| Formula | Case | Functional | Result |
|---|---|---|---|
| gaseous NbCl5 | name: niobium pentachloride | ωB97M-V//ωB97X-D3(BJ) | Nb 4d character of the added electron's orbital in the geometry-optimised anion 66 %; Cl 3p character of the added electron's orbital in the geometry-optimised anion 27 %; weight of the relaxed anion's excess-electron orbital outside the span of the occupied free-atom shells 6 %; √⟨r²⟩ of the excess-electron orbital at the anion's equilibrium structure 1.6 Å |
| gaseous NbO(NH2)2 | name: diamidooxoniobium | ωB97M-V//ωB97X-D3(BJ) | Nb 4d character of the added electron's orbital in the geometry-optimised anion 56 %; Nb 5s character of the added electron's orbital in the geometry-optimised anion 39 %; √⟨r²⟩ of the excess-electron orbital at the anion's equilibrium structure 2.0 Å |